Crystal; Symmetry; Case; Method; Result
GeNi₂; P6₃/mmc, hexagonal; (0001) in-plane biaxial strain of -2%; DFT-HSE06; mean atomic volume 11.2 Å^3/atom
LaMoN₂; P4/mmm, tetragonal; -; r2SCAN+SOC; "electronic DOS in a window of about ±0.2 eV centered on the Fermi energy 0.318 states/eV per atom; average band velocity magnitude at EF 6.878 10⁵ m/s"
NiRuSc₂; P4/mmm, tetragonal; -; DFT-PBEsol; resistivity ρ at 300 K 6.6 μΩ-cm
OTi₆; P-31m, trigonal; -; DFT-HSE06; calculated bandgap energy 0.00 eV